SOGGA gives Au$_{2}$InBi$_{3}$ (No. 38) a DOS within ~0.2 eV of E$_{F}$ of 0.504 states/eV per atom. vdW-DF-C09 gives Mg$_{2}$Ni$_{3}$Si Laves phase (under uniaxial strain of -3% in the [0001] direction, other dimensions fixed) a DOS within ~0.2 eV of E$_{F}$ of 0.352 states/eV per atom. r²SCAN+rVV10 gives Al$_{2}$Cu$_{3}$ (No. 166) a DOS within ~0.2 eV of E$_{F}$ of 0.230 states/eV per atom. GGA-PBEsol gives Zr$_{2}$C (No. 164) a DOS within ~0.2 eV of E$_{F}$ of 0.692 states/eV per atom and a ⟨v$_{F}$⟩ of 2.879 10⁵ m/s. HSEsol+SOC predicts that BaPt$_{2}$As (No. 122) has a DOS within ~0.2 eV of E$_{F}$ of 0.246 states/eV per atom. r²SCAN+SOC gives Zr6Ge2N (P-31m) (-1% biaxial strain in the (11-20) plane) a DOS within ~0.2 eV of E$_{F}$ of 0.679 states/eV per atom. r²SCAN+D3(BJ) gives SnMo2S3Se3 (P3m1) a DOS within ~0.2 eV of E$_{F}$ of 0.134 states/eV per atom. WC predicts that rocksalt NbC (No. 225) (sheared by +1.12% between the [110] and [001] axes) (remark: doubtful: the differences between the cells may be largely numerical noise or rounding) has a DOS within ~0.2 eV of E$_{F}$ of 0.361 states/eV per atom and a ⟨v$_{F}$⟩ of 8.114 10⁵ m/s. GGA-PBEsol gives Ti$_{2}$Co$_{3}$NiSiGe$_{3}$ (No. 1) ([100] axis strained uniaxially by +2%) a DOS within ~0.2 eV of E$_{F}$ of 0.782 states/eV per atom, an E$_{strain}$ of 3.424 meV/atom and a uniaxial normal stress (compression negative) of 3.934 GPa. Experimentally, Pd3Co (phase not stated) has an ordered moment of 1.92 μB (for Co, neutron diffraction). DFT-LDA predicts that Pd$_{3}$Co (No. 194) has a DOS within ~0.2 eV of E$_{F}$ of 1.433 states/eV per atom, a spin polarization near E$_{F}$ of -72.20 % and a maximum local spin moment of 2.104 μB. GGA-PBEsol predicts that LaPdAuSn$_{2}$ (No. 129) ([110] axis strained uniaxially by +0.75%) has a DOS within ~0.2 eV of E$_{F}$ of 0.402 states/eV per atom, an E$_{strain}$ of 0.267 meV/atom and a uniaxial normal stress (compression negative) of 0.500 GPa. r²SCAN predicts that Zr$_{2}$CoNiSb$_{2}$ (No. 115) has a DOS within ~0.2 eV of E$_{F}$ of 0.431 states/eV per atom, an arithmetic mean of the Voigt and Reuss shear moduli of 75.89 GPa, a Young's modulus (Voigt–Reuss–Hill average) of 192.6 GPa, a C$_{11}$ of 235.1 GPa, a C$_{12}$ of 106.1 GPa and a C$_{13}$ of 75.95 GPa. vdW-DF-cx gives Ag$_{2}$CoSiTe$_{4}$ (No. 121) ((001) plane strained biaxially by +2.4%) a DOS within ~0.2 eV of E$_{F}$ of 0.551 states/eV per atom, a spin polarization near E$_{F}$ of -63.81 % and a maximum local spin moment of 2.185 μB. HSE gives epsilon-Ti2N (P42/mnm) (+2.4% biaxial strain in the (100) plane, other dimensions held) (remark: doubtful: the k-mesh, or the interpolation on it, may be too coarse) a DOS within ~0.2 eV of E$_{F}$ of 0.374 states/eV per atom. r²SCAN+D3(BJ) predicts that Ta$_{6}$Te$_{3}$S (No. 38) (remark: doubtful) has a DOS within ~0.2 eV of E$_{F}$ of 0.605 states/eV per atom. v2-sregTM gives Mn$_{5}$Si$_{2}$Al (No. 139) a DOS within ~0.2 eV of E$_{F}$ of 0.598 states/eV per atom, a spin polarization near E$_{F}$ of -81.01 % and a maximum local spin moment of 1.314 μB. HSE gives Ta$_{3}$Zr$_{3}$VBi$_{2}$ (No. 189) a DOS within ~0.2 eV of E$_{F}$ of 0.589 states/eV per atom. HSE12s predicts that VTa$_{2}$NiSi$_{4}$ (No. 25) (under an applied pressure of 3 GPa) has a DOS within ~0.2 eV of E$_{F}$ of 0.257 states/eV per atom. GGA-PBEsol predicts that BaAgGa$_{6}$ (No. 123) (remark: doubtful) has a DOS within ~0.2 eV of E$_{F}$ of 0.332 states/eV per atom. HISS gives Nb$_{5}$S$_{2}$ (No. 139) a DOS within ~0.2 eV of E$_{F}$ of 0.513 states/eV per atom. rev-vdW-DF2 predicts that PtNO$_{2}$F$_{6}$ (No. 65) (under uniaxial strain of +1.6% in the [010] direction, other dimensions fixed) has a DOS within ~0.2 eV of E$_{F}$ of 0.715 states/eV per atom, a spin polarization near E$_{F}$ of -72.11 %, a maximum local spin moment of 0.456 μB, an E$_{strain}$ of -0.159 meV/atom and a uniaxial normal stress (compression negative) of 0.704 GPa. r²SCAN gives BaGaGeF (No. 129) (remark: doubtful) a DOS within ~0.2 eV of E$_{F}$ of 0.094 states/eV per atom. rev-vdW-DF2 gives AuCuZn$_{4}$ (No. 12) a DOS within ~0.2 eV of E$_{F}$ of 0.207 states/eV per atom. GGA-PBEsol predicts that LaZrPt2Ge2 (P-3m1) has a DOS within ~0.2 eV of E$_{F}$ of 0.495 states/eV per atom. HISS gives Ta3Hf2W3 (Immm) a DOS within ~0.2 eV of E$_{F}$ of 0.608 states/eV per atom. vdW-DF2 predicts that Sn3VN (C2/m) (remark: doubtful: the cells may differ in a second way, such as a distortion that only some of them made, so their differences needn't come from the stated change) has a DOS within ~0.2 eV of E$_{F}$ of 0.579 states/eV per atom. v2-sregTM gives SrAuAs (P-6m2) (+2.4% biaxial strain in the (0001) plane) a DOS within ~0.2 eV of E$_{F}$ of 0.040 states/eV per atom. MS-B86bl gives Hf$_{3}$NbCN$_{2}$ (No. 44) a DOS within ~0.2 eV of E$_{F}$ of 0.420 states/eV per atom. N12 gives PtIrNi (No. 156) (at the lattice parameters of PtCoNi) a DOS within ~0.2 eV of E$_{F}$ of 1.602 states/eV per atom. r²SCAN predicts that La2Cu2Cd (Immm) has a DOS within ~0.2 eV of E$_{F}$ of 0.686 states/eV per atom. r²SCAN predicts that CsCl-type ReAl has a DOS within ~0.2 eV of E$_{F}$ of 1.000 states/eV per atom and a ⟨v$_{F}$⟩ of 5.857 10⁵ m/s. PBEsol+D3 predicts that Cu2Al3 (P-3m1) (-1.6% biaxial strain in the (10-10) plane) has a DOS within ~0.2 eV of E$_{F}$ of 0.248 states/eV per atom.